First-principles data

When Ti2CrRuN4 in P-6m2 is calculated with SevenNet-l3i5 (machine-learned potential), the lowest q = 0 optical phonon frequency ν_opt (minus sign if imaginary) is 48.07 1/cm.

We ran DFT-r2SCAN on BaTaRhO6 in P312 and found that its lowest q = 0 optical phonon frequency ν_opt (minus sign if imaginary) is 64.66 1/cm.